DFT results

* aqueous [Zn(C3H4N2)2(H2O)4]²⁺, octahedral, singlet, ligand bound by 2 ring N, protonated at ring N ×2; ligand, in any protonation state: pyrazole: B3LYP-D4/C-PCM with no outer waters bond length from Zn to the ligand's ring N 2.081 Å, shortest bond length from Zn to water 2.155 Å, longest bond length from Zn to water 2.201 Å